* the reaction Al(Cp)* → Al* + (Cp)* on Al/Sc-terminated Al3Sc(111): optB88-vdW//rev-vdW-DF2 (remark: the same calculation in rev-vdW-DF2 missed its lab check) activation barrier from the adsorbed reactant 0.31 eV, energy of the transition state relative to the gas-phase reactant -1.35 eV
* 1,2,4-triazole adsorbed on α-cristobalite SiO2(101) with 2.4 OSiMe3 and 2.4 OH per nm², molecularly adsorbed at 0.61 per nm²: HSE06-D3//r2SCAN+rVV10 (remark: not checked against measurements; distant slab atoms move, so it may depend on the cell's size; one of several forms of this termination) adsorption energy (negative if bound) -0.91 eV